Simulation summary

| formula | symmetry | measured | theory | result |
|---|---|---|---|---|
| wurtzite MgO | - | MgO (Fm-3m): band gap = 7.8 eV (direct) | HSE | theoretical least direct gap 5.15 eV |
| Ca2PbTi2Ta2O12 | P1 | - | HSE | theoretical least direct gap 3.59 eV; theoretical band gap with spin-orbit coupling 3.47 eV |
| Sr3Ta2Si2N8 | Pca21 | - | r²SCAN | theoretical least direct gap 3.35 eV |
| Bi2O(SeO3)2 | P42/ncm | - | r2SCAN+rVV10 | theoretical least direct gap 2.74 eV |